1. CoVHfSi2 in I-4m2: PBEsol (remark: doubtful) magneto-crystalline anisotropy energy per atom (positive values indicate an easy axis) 0.043 meV atom⁻¹, MAE per unit volume (positive for easy-axis anisotropy) 0.454 MJ/m³
2. CuRu2Co in P4/mmm: WC (remark: doubtful) magneto-crystalline anisotropy energy per atom (positive values indicate an easy axis) -0.030 meV atom⁻¹, MAE per unit volume (positive for easy-axis anisotropy) -0.393 MJ/m³
3. Pt5MnSb in P4/mmm, on the lattice of MnCu5Sb: LDA (remark: doubtful) magneto-crystalline anisotropy energy per atom (positive values indicate an easy axis) 0.181 meV atom⁻¹, MAE per unit volume (positive for easy-axis anisotropy) 2.134 MJ/m³
4. PdNiCo2 in P4/nmm: LDA (remark: doubtful) magneto-crystalline anisotropy energy per atom (positive values indicate an easy axis) -0.025 meV atom⁻¹, MAE per unit volume (positive for easy-axis anisotropy) -0.355 MJ/m³
5. Ni4Rh in I4/mmm, -1% biaxial strain in the (001) plane: rVV10 (remark: doubtful: the k-mesh, or the interpolation on it, may be too coarse) magneto-crystalline anisotropy energy per atom (positive values indicate an easy axis) 0.032 meV atom⁻¹, MAE per unit volume (positive for easy-axis anisotropy) 0.438 MJ/m³
6. AlPt2Mn in Cmmm, +1% biaxial strain in the (010) plane: PBEsol (remark: not the ground state; doubtful) magneto-crystalline anisotropy energy per atom (positive values indicate an easy axis) -0.109 meV atom⁻¹, MAE per unit volume (positive for easy-axis anisotropy) -1.217 MJ/m³
7. NiPt2Co in P4/mmm: PBEsol (remark: doubtful) magneto-crystalline anisotropy energy per atom (positive values indicate an easy axis) 0.921 meV atom⁻¹, MAE per unit volume (positive for easy-axis anisotropy) 11.46 MJ/m³
8. PtCo5 in P-62m: LDA (remark: doubtful) magneto-crystalline anisotropy energy per atom (positive values indicate an easy axis) 0.100 meV atom⁻¹, MAE per unit volume (positive for easy-axis anisotropy) 1.463 MJ/m³
9. MnMg6O8 in Fm-3m: PBEsol magneto-crystalline anisotropy energy per atom (positive values indicate an easy axis) 0.000 meV atom⁻¹, MAE per unit volume (positive for easy-axis anisotropy) 0.000 MJ/m³, Hill-averaged Poisson ratio 0.207, polycrystalline longitudinal sound velocity 8.837 km s⁻¹, speed of sound (shear waves, polycrystal) 5.372 km s⁻¹, Θ_D (elastic) 827.0 K
10. ZnIr2Fe in P4/mmm: PBEsol (remark: doubtful) magneto-crystalline anisotropy energy per atom (positive values indicate an easy axis) 0.167 meV atom⁻¹, MAE per unit volume (positive for easy-axis anisotropy) 2.035 MJ/m³
11. AlGaIr4Co2 in P4/mmm: PBEsol (remark: doubtful) magneto-crystalline anisotropy energy per atom (positive values indicate an easy axis) 0.052 meV atom⁻¹, MAE per unit volume (positive for easy-axis anisotropy) 0.634 MJ/m³
12. Sn2InFe3 in P6/mmm: WC (remark: not the ground state; doubtful) magneto-crystalline anisotropy energy per atom (positive values indicate an easy axis) 0.081 meV atom⁻¹, MAE per unit volume (positive for easy-axis anisotropy) 0.754 MJ/m³